DFT results

PBE predicts that YAlN2 in P3m1, No. 156 has a computed energy gap of 1.8 eV.
PBE gives a (110)-oriented CaF2-type PtGa2 surface (film 4.2 angstroms in thickness) (remark: doubtful: it includes the strain energy of another functional's geometry) a surface formation energy of 0.9 J m-2.